Calculations on Mg₂LaZnP₃ [P6₃/mmc] with HSE06 yield a bulk modulus B0 of 68 GPa.

Calculations on CdHg₂BeS₄ [Cm] with MACE-MPA-0 (machine-learned potential) yield a bulk modulus B0 of 54 GPa.

Calculations on Fe₂Ni₃Ag [P4/mmm] with r2SCAN (remark: doubtful: it relaxed to a cell whose proportions differ from the given one's by over 8%) yield a bulk modulus B0 of 161 GPa.

Calculations on ZnPtO₃ [R3c] with PBEsol yield a bulk modulus B0 of 213 GPa.

With PBEsol, we obtain for Nb₂AuC [R3m] a bulk modulus B0 of 210 GPa.

With PBEsol, we obtain for ordered AlSb₀.₇₅As₀.₂₅ [R3̄m] a bulk modulus B0 of 72 GPa.

With PET-OMat-S (machine-learned potential), we obtain for Na₂LiCe₃S₆ [C2/m] a bulk modulus B0 of 36 GPa.

With r2SCAN, we obtain for BaY3Pd [Pm-3m] a bulk modulus B0 of 43 GPa.

Calculations on ordered ZnTe₀.₂₅Se₀.₇₅ [Cm] with MACE-MPA-0 (machine-learned potential) (remark: doubtful: this method may have relaxed the cell to another structure than the given one) yield a bulk modulus B0 of 17 GPa.

With PBEsol, we obtain for Ti3V3C2N4 [P3m1] a bulk modulus B0 of 311 GPa.

Calculations on ordered AgAlS₀.₅Se₁.₅ [C2] with PBEsol yield a bulk modulus B0 of 48 GPa.

Calculations on CdPbC4N4S4 [C2] with SevenNet-l3i5 (machine-learned potential) yield a bulk modulus B0 of 6 GPa.

With PBEsol, we obtain for Pd₄AuGaP [P4/mmm] a bulk modulus B0 of 183 GPa.

Calculations on SiGeSe4O12 [P-1] with PBEsol yield a bulk modulus B0 of 43 GPa.

Calculations on BiSb3Se4Te2 [Pm] with rVV10 yield a bulk modulus B0 of 35 GPa.

With PET-OMAD-S (machine-learned potential), we obtain for Cs₃TaS₂Se₂ [Fmm2] a bulk modulus B0 of 16 GPa.

With PET-OMat-S (machine-learned potential), we obtain for FeIrCu₂ [P4mm] (remark: not the ground state) a bulk modulus B0 of 111 GPa.

With SevenNet-l3i5 (machine-learned potential), we obtain for CsRbTeF₆ [P3] a bulk modulus B0 of 19 GPa.

Calculations on ordered Cs₂Si₀.₅Ge₀.₅S₃ [Cm] with PET-MAD-S 1.6 (machine-learned potential) yield a bulk modulus B0 of 16 GPa.

With PBEsol+U, we obtain for Zn₆TiO₈ [Fm3̄m] a bulk modulus B0 of 159 GPa.

With PBEsol, we obtain for RbK₂TlBr₄ [P2/m] a bulk modulus B0 of 16 GPa.

With PBEsol, we obtain for Ca2Rh3Pt2B4 [Fmmm] a bulk modulus B0 of 169 GPa.

With PBEsol, we obtain for HfZrCB [P4/mmm] a bulk modulus B0 of 207 GPa.

Calculations on ordered Ba₀.₂₅Ca₀.₇₅Se [P4/mmm] with AM05 yield a bulk modulus B0 of 46 GPa.